Q: What does PBEsol give for Li10N3Br in P-6m2 (-1% biaxial strain in the (0001) plane)?
A: The energy relative to the unstrained cell is 1.335 meV/atom and the mean in-plane stress, positive in tension is -1.275 GPa.

Task: estimate the PBEsol result for LaCO3F in P-62m (+1.2% shear strain between [0001] and [11-20]).
Answer: lowest optical phonon at the zone centre (negative if imaginary) 53.36 cm⁻¹, mean electronic relative permittivity 3.364 and long-wavelength refractive index (mean over directions) 1.834